hybrid DFT (HSE06) run on Ba2La2CoTe2O12 [R-3] finished: volume = 13.8 Å³/atom
DFT (r2SCAN) run on BaSrSH2 [C2/m] finished: volume = 23.5 Å³/atom
DFT (r2SCAN) run on MAB phase Mo2AlB2 [Cmmm] finished: volume = 11.1 Å³/atom
SevenNet-0 (machine-learned potential) run on ZrHf3TaCo [Imm2] finished: volume = 19.6 Å³/atom
DFT (r2SCAN) run on ZrAsS [Immm] finished: volume = 19.4 Å³/atom
MACE-MPA-0 (machine-learned potential) run on Y4ZnC2Bi [P-6m2] finished: volume = 22.3 Å³/atom
PET-MAD-S 1.6 (machine-learned potential) run on ordered Ta0.5Nb2.5W [I4/mmm] finished: volume = 17.6 Å³/atom
DFT-PBEsol run on LuPt5P [P4/mmm] finished: volume = 15.8 Å³/atom